PtCu$_{5}$ [C2/m]
functional: vdW-DF
computed bandgap: 0.00 eV

gamma′-Ni3Al [Pm-3m], +2% biaxial strain in the (001) plane
functional: LDA
computed bandgap: 0.00 eV
expt.: unstrained Ni3Al (Cu3Au type, Pm-3m): band gap = 0 eV (a metal, no gap)

Hg$_{3}$PdGa$_{2}$Al$_{3}$ [P$\bar{6}$2m], cell parameters taken from Mg$_{3}$PdGa$_{2}$Al$_{3}$
functional: HSE06
computed bandgap: 0.00 eV

In$_{2}$CrO$_{6}$ [I$\bar{4}$2m]
functional: r²SCAN
Debye temperature from elastic constants: 425.6 K

CeIrAl$_{4}$Ge$_{2}$ [P4/mmm]
functional: PET-OMat-S (machine-learned potential)
V/N: 18.8 A^3/atom

Fe2Ga [P-3m1]
functional: PBEsol
bulk modulus B$_{0}$: 178 GPa

SnZn$_{3}$ [Pm$\bar{3}$m]
functional: r²SCAN
V/N: 17.6 A^3/atom

Pb$_{4}$MgS$_{2}$Se$_{3}$ [R$\bar{3}$m]
functional: HSE12s+SOC
computed smallest direct gap: 0.346 eV
directionally averaged hole effective mass (harmonic mean): 0.090 m_0

ZrHf2N [P4/nmm]
functional: PET-OMat-S (machine-learned potential)
bulk modulus B$_{0}$: 127 GPa

Tl2NiH4 [I4/mmm]
functional: SCAN
remark: doubtful: it includes the strain energy of another functional's geometry
formation energy from the elements: 0.24 eV per atom

Pd$_{20}$AgAu$_{3}$ [I4/mmm], uniaxial [110] strain of +0.8%
functional: HSE06
remark: doubtful: the differences between the cells may be largely numerical noise or rounding
N(E) within ~0.4 eV of E$_{F}$: 0.973 states/eV per atom

ordered Zr$_{0.5}$Ti$_{0.5}$Co [P4$_{2}$/mmc]
functional: r²SCAN
V/N: 14.9 A^3/atom

Mg$_{7}$FeO$_{8}$ [P4/mmm]
functional: r²SCAN
formation energy from the elements: -2.80 eV per atom

KSmS$_{2}$ [R$\bar{3}$m]
functional: HSE06
magnetic moment: 1.25 Bohr magnetons per atom

elemental nitrogen [C2/c], under 6 GPa
functional: BEEF-vdW
m$_{e}$*: 1.63 m_0

Al3NiRu [P3m1]
functional: HSE06
elastic stiffness constant C$_{33}$: 294.4 GPa
elastic stiffness constant C$_{44}$: 60.33 GPa
Poisson's ratio (Voigt–Reuss–Hill average): 0.309
speed of sound (longitudinal, polycrystalline): 6.513 km s⁻¹
transverse elastic wave velocity in the polycrystal: 3.427 km s⁻¹
Debye temperature from elastic constants: 468.1 K